DFT results

Vanadium at the Zr position in a sheet of ZrHf2S4Se2 (1/4 substitution) was studied in SevenNet-l3i5 (machine-learned potential), where its substitution energy equals 2.49 eV.

Mg3Pt2 (No. 12) was studied in r²SCAN+SOC, where its density of states within about 0.4 eV of the Fermi level equals 0.369 states/eV per atom.

A neutral vacant Mg site (8-fold site) in CuAuRh2Mg4 (No. 166) (32-atom supercell, referenced to the pure elements) was studied in r2SCAN meta-GGA, where its defect formation energy equals 2.30 eV.

Within DFT (PBEsol), the (001) Au3Yb surface (No. 59) (slab thickness = 15.6 Å) is found to have a work function of 3.41 eV.

Within DFT (PBEsol), the (100) AgRbO2 surface (No. 63) (slab thickness = 9.3 Å) is found to have a surface energy of 0.19 J/m².

the (100) K2NiF4-type RuSr2O4 surface (slab thickness = 7.7 Å) was studied in r2SCAN meta-GGA, where its surface energy equals 1.19 J/m².

The (110) surface of HfIrCuAl (F-43m) (8.8 Å film) was studied in HSE06 hybrid DFT, where its calculated band gap equals 0.00 eV.

Within DFT (PBEsol), Pb2MgS3 (No. 71) is found to have a shear modulus (Hill average) of 30.53 GPa, a Young's modulus (Hill average) of 78.87 GPa, a Poisson's ratio (Hill average) of 0.292, a longitudinal speed of sound in a polycrystal of 4.025 km/s and a transverse speed of sound in a polycrystal of 2.182 km/s.

the (100) Sc5GeSe5 surface (No. 12) (slab thickness = 11.4 Å) was studied in HSE03, where its calculated band gap equals 0.00 eV.

Hf substituting for Pt (site 1 of 3) in PtS (P42/m) (1 in 16) was studied in MS1 (remark: doubtful: it includes the strain energy of another functional's geometry), where its substitution energy equals -1.47 eV.

Within DFT (PBEsol), vanadium at the Mo position (14-fold site) in Co3Mo4 (No. 191) (25% V doping) (remark: doubtful) is found to have a density of states within about 0.4 eV of the Fermi level of 1.011 states/eV per atom.

Bi at the As position in ordered MgSiP1.5As0.5 (No. 5) (1/8 substitution) was studied in DFT (PBEsol), where its substitution energy equals 1.29 eV.

Within r2SCAN meta-GGA, neutral La on the Pd site in Sn2AuPdLa (No. 2) (30-site supercell) is found to have a mean outward shift of the defect site's first shell of neighbours of 0.194 Å and a largest shift of a host atom of 0.927 Å.

the (10-10) AlSiO3 surface (No. 162) (slab thickness = 4.1 Å) was studied in r²SCAN+D4, where its electron affinity equals 2.18 eV.

the (11-20) LuFrSe2 surface (No. 166) (slab thickness = 6.2 Å) was studied in mBEEF (remark: doubtful: it includes the strain energy of another functional's geometry), where its surface energy equals 0.47 J/m².

the (010) Sn6S2SeTe3 surface (No. 12) (slab thickness = 12.9 Å) was studied in BEEF-vdW, where its ionization potential equals 4.65 eV.

Within MACE-MPA-0 (machine-learned potential), a neutral Cs vacancy (site 4 of 4) in Cs4Sb2O5 (Cm) (44-atom cell, from the pure elements) is found to have a defect formation energy of 2.03 eV.

Within HSE06 hybrid DFT, Zr at the Hf position (14-fold site) in Hf4O (No. 221) (1/32 substitution) (remark: doubtful: it includes the strain energy of another functional's geometry) is found to have a substitution energy of -0.14 eV.

the (110) InNi2U surface (No. 225) (slab thickness = 9.0 Å) was studied in DFT (PBEsol), where its net moment equals 0.41 μB per atom.

the (010) Pd5V surface (No. 65) (slab thickness = 5.7 Å) was studied in PBEsol+SOC (remark: doubtful: it includes the strain energy of another functional's geometry), where its surface energy equals 1.68 J/m².

Within SOGGA, Sn at the As position (next to 3 Ga and 1 In) in ordered In0.25Ga0.75As0.75Sb0.25 (No. 156) (1/12 substitution) is found to have a calculated gap between filled and empty levels of 0.000 eV.

Within HSE06 hybrid DFT, the (100) surface of Ta4Mn (I4/m) (10.8 Å film) (remark: doubtful: it includes the strain energy of another functional's geometry) is found to have a surface energy of 3.23 J/m².

Hf2Ni3CuAl2 (P3m1) was studied in r2SCAN meta-GGA, where its lattice constant a equals 4.085 Å and its lattice constant c equals 7.972 Å.

CsKPdH6 (F-43m) was studied in HSE06 hybrid DFT, where its elastic Debye temperature equals 169.0 K.